We ran RPBE on rescaled rev-vdW-DF2 geometries on in-diffusion of C at ferromagnetic Ni(111) (2.1 C atoms/nm², from its most stable site up to 2.15 Å deep to that 2.15 to 4.3 Å deep) (remark: the same calculation in rev-vdW-DF2 missed its lab check) and found that its overall barrier (without zero-point energy) is 2.08 eV. We ran r2SCAN+rVV10 on the reaction Ta-N-H* + AlCl3 → Ta-N-AlCl2* + HCl (next cycle's ligand exchange; following N-H* + TaCl5 → N-TaCl4* + HCl and then N-TaCl4* + NH3 → N-TaCl3(NH2)* + HCl and then N-TaCl3(NH2)* + NH3 → N-TaCl2(NH2)2* + HCl and then N-TaCl2(NH2)2* + NH3 → N-TaCl(NH2)3* + HCl and then N-TaCl(NH2)3* + NH3 → N-Ta(NH2)4* + HCl; the grafted Ta is bonded to one NH of the surface) on (0001)-oriented beta-Si$_{3}$N$_{4}$ with surface concentrations of 6.0 NH$_{2}$/nm2 and 6.0 NH/nm2 (1.50 nm² cell) (remark: this method missed its lab check on barriers; a higher saddle may lie on the way; a lower path may exist; the path ends above the lowest product, and the step's own rise may be far lower) and found that its overall barrier (largest rise from any state to a later one, desorption included) is 2.23 eV. When the ligand transfer F* + AlCl(CH3)2 → Cl* + AlF(CH3)2, which hands Cl to the added Zr atom (originally bonded to 6 F; already with 1 Cl in place of as many F) on (100) surface of β-ZrF$_{4}$ with one ZrF$_{4}$ unit added (1.54 nm² cell) is calculated with r2SCAN+rVV10 (remark: this method missed its lab check on barriers; a lower path may exist; a more strongly bound state lies off this path), the overall barrier (largest rise from any state to a later one, desorption included) is 1.90 eV. We ran rev-vdW-DF2//r2SCAN+rVV10 on the reaction O-H* + La(iPrCp)3 → O-La(iPrCp)2* + iPrCpH (first ligand exchange) on SiO$_{2}$(101) (α-cristobalite, 4.9 single silanols/nm²) (1.63 nm² cell) (remark: r2SCAN+rVV10 missed its lab check on barriers; the path ends above the lowest product, and the step's own rise may be far lower) and found that its overall barrier (largest rise from any state to a later one, desorption included) is 1.23 eV. We ran r2SCAN+rVV10 on the etch step (*Ge)GeCl3 + *Si-Cl → *Ge-*Si + GeCl4(g), where the two that stay were already bonded before the step (GeCl4 leaving, with a neighbour's Cl; once the site has reacted with 2 HCl) on Si$_{0.5}$Ge$_{0.5}$(100)-(2×1):Cl (one Cl per dimer atom) (at the Ge that starts bonded to Cl at 2.15, Cl at 2.15, Cl at 2.16 and Ge at 2.49 Å, whose 2.49 Å bond breaks, 1.22 nm² cell) (remark: this method missed its lab check on barriers; a better way to the gas may need less; includes the strain of a crowded layer; one random arrangement of the alloy) and found that its overall barrier (largest rise from any state to a later one, desorption included) is 1.96 eV. When the reaction O-In(NMe2)2* + H2O → O-In(NMe2)(OH)* + HNMe2 (co-reactant's ligand exchange; following O-H* + In(NMe2)3 → O-In(NMe2)2* + HNMe2; the grafted In is bonded to one O and two OH of the surface) on hydroxylated β-Ga2O3(010), with 5.8 terminal OH and 5.8 bridging OH per nm² (1.37 nm² cell) is calculated with rev-vdW-DF2//r2SCAN+rVV10 (remark: r2SCAN+rVV10 missed its lab check on barriers; a barrierless path may exist; a higher saddle may lie on the way; other bonds change too; the path ends above the lowest product, and the step's own rise may be far lower; the saddle covers only a later part of the step), the overall barrier (largest rise from any state to a later one, desorption included) is 1.06 eV. We ran r2SCAN+rVV10 on the ligand transfer Cl* + H(Me2amd) → Me2amd* + HCl (Me2amd = N,N'-dimethylacetamidinate), which hands Me2amd to a top Hf atom (originally bonded to 4 O and 3 Cl) on Cl-covered monoclinic HfO$_{2}$($\bar{1}$11), 9.2 Cl atoms/nm² (1.31 nm² cell) (remark: this method missed its lab check on barriers; a lower path may exist; a surface atom is also pulled from its site; includes a rearrangement after desorption; includes the strain of a crowded layer; the saddle may be that of another motion) and found that its overall barrier (largest rise from any state to a later one, desorption included) is 2.40 eV. We ran HSE06-D3(BJ)//r2SCAN+rVV10 on the etch step (*Si)3SiH + OH(g) → (*Si)3Si• + H2O(g) (OH• taking H) on hydrogen-terminated silicon (111) with one Si-H bond per top-layer atom (1.15 nm² cell) (remark: this method missed its lab check on barriers; a lower path may exist; no saddle was found; semilocal DFT tends to lower or remove radicals' barriers) and found that its overall barrier (largest rise from any state to a later one, desorption included) is 0.15 eV. When the ligand transfer F* + AlCl(CH3)2 → CH3* + AlFCl(CH3), which hands CH3 to the added Al atom (originally bonded to 5 F) on α-AlF3(01-12) with one added AlF3 unit (1.92 nm² cell) is calculated with HSE06-D3(BJ)//r2SCAN+rVV10 (remark: r2SCAN+rVV10 missed its lab check on barriers; a higher saddle may lie on the way; a more strongly bound state lies off this path; the barrier may be largely the molecule's release from another site), the overall barrier (largest rise from any state to a later one, desorption included) is 2.02 eV. We ran RPBE on rescaled rev-vdW-DF2 geometries on outward diffusion of O at the Al/Rh-terminated RhAl(110) surface (1.3 O atoms/nm², from its most stable site 2.15 to 4.3 Å deep to that up to 2.15 Å deep) (remark: not checked against measurements) and found that its overall barrier (without zero-point energy) is 0.21 eV. We ran BEEF-vdW on rescaled rev-vdW-DF2 geometries on indiffusion of atomic nitrogen at the aluminum/ruthenium-terminated RuAl(110) surface (the most weakly bound atom of an adsorbed layer of 5.3 N atoms/nm² (4 per cell), with the others left on the surface, from its most stable site on the surface to that up to 2.15 Å deep) (remark: not checked against measurements) and found that its overall barrier (without zero-point energy) is 1.37 eV. When the ligand transfer F* + Al(C2H5)3 → C2H5* + AlF(C2H5)2, which hands C2H5 to a top Al atom (originally bonded to 3 O and 3 F) on fluorinated (0001)-oriented alpha-phase Al$_{2}$O$_{3}$, fluorine areal density 15.3×10¹⁴ cm⁻² (1.37 nm² cell) is calculated with ωB97M-V//r2SCAN+rVV10 (remark: r2SCAN+rVV10 missed its lab check on barriers; a surface atom is also pulled from its site; the product has a lower form), the overall barrier (largest rise from any state to a later one, desorption included) is 2.64 eV.